DFT results

KCsTeS$_{2}$ (Cmc2$_{1}$) / r2SCAN+rVV10 / volume 32.7 Å³/atom
NbTaB$_{4}$ (P6/mmm) / r2SCAN / volume 9.2 Å³/atom